Simulation summary

When a surface W atom (bonded to H and 10 W, and to C of the adsorbate; level with the adsorbate-free surface's top heavy atom) beside intact adsorbed acetylacetone (enol) on pristine W(110) (adsorbed at an areal density of 0.88/nm²) is calculated with RPBE ΔSCF on r2SCAN+rVV10 geometries (remark: its lab check passed, but had no case like this), the core-level W 4f7/2 binding energy (from the Fermi level, calibrated to one measured line) is 31.29 eV and the core-level W 4f7/2 binding-energy shift (relative to the substrate's own line) is -0.11 eV.

We ran r2SCAN ΔSCF on a W atom (bonded to 2 O at 2.13 to 2.19 Å and 10 W at 2.64 to 3.25 Å; in the electrode's outer plane) in a stack of monoclinic HfO₂(010) sandwiched between W(110) electrodes with 5.6 additional O atoms/nm² (remark: atoms' shifts narrowly missed their lab check; one small model of the interface) and found that its core-level W 4f7/2 binding energy (from the Fermi level, calibrated to one measured line) is 31.23 eV and its core-level W 4f binding-energy shift (relative to the mean line inside the electrode) is 0.14 eV.